crystal & space group & theory & remark & theoretical band gap [eV] \\
\hline
tetragonal K$_4$CrS$_4$ & P4$_2$/nmc & DFT-HSE06 & - & 2.2 \\
monoclinic Rb$_2$PbP$_2$O$_7$ & C2/c & DFT-r2SCAN & - & 4.9 \\
Cs3NaIrO6 & R-3c & DFT-r2SCAN & - & 0.2 \\
rhombohedral copper(I) nitrate & R$\bar{3}$c & DFT-HSE06 & - & 1.6 \\
RbTl2VBr8 & P2/m & DFT-HSE06 & - & 0.2 \\
triclinic ordered VI$_{0.5}$Br$_{2.5}$ & P1 & r2SCAN+U+rVV10 & - & 1.2 \\
tetragonal Cs$_2$TaI$_5$Cl & I4mm & DFT-HSE06 & - & 1.3 \\
tetragonal Cs$_2$CuAuH$_6$ & I4/mmm & DFT-HSE06 & - & 3.0 \\
Eu2Ge2Se5 & P21/c & DFT-HSE06 & - & 1.4 \\
monoclinic SrRu(PO$_4$)$_2$ & C2/m & DFT-r2SCAN & - & 0.8 \\
monoclinic Rb$_3$NdTm$_2$Se$_6$ & C2/m & DFT-HSE06 & 4f levels left out & 2.7 \\
tetragonal Ca$_2$Ni$_3$PdAs$_4$ & P$\bar{4}$m2 & DFT-HSE06 & - & 0.0 \\